Calculated properties

CH7F5N6O2S (P-1) by mBEEF => calculated band gap 4.05 eV
baddeleyite-type TiO2 (P21/c) by DFT-LDA => calculated band gap 2.29 eV; vs experiment: TiO2 (phase not stated): band gap = 3.0 eV (298 K)